DD-PBE0 on HSE06 geometries predicts that a substitutional platinum impurity at the aluminum site (Pt_Al) in AlN (charge +1, spin 1, about C3v symmetry, nucleus: Al with 4 N at 1.87 to 1.89 Å, 3.18 Å from the atom with the most spin, mean of 6 alike) (remark: the isotropic part lacks core polarization) has an isotropic hyperfine parameter a for ²⁷Al of 2.93 MHz and a ²⁷Al anisotropic hyperfine constant b (A∥ = a + 2b) of 0.87 MHz.

PBEsol on HSE06 geometries predicts that a substitutional chromium impurity at the aluminum site (Cr_Al) in corundum (Al₂O₃) (charge +2, spin 1/2, about C1 symmetry, nucleus: Al with 6 O at 1.82 to 2.05 Å, 2.84 Å from the atom with the most spin) (remark: the isotropic part lacks core polarization) has an isotropic hyperfine parameter a for ²⁷Al of 20.1 MHz and a ²⁷Al anisotropic hyperfine constant b (A∥ = a + 2b) of 1.75 MHz.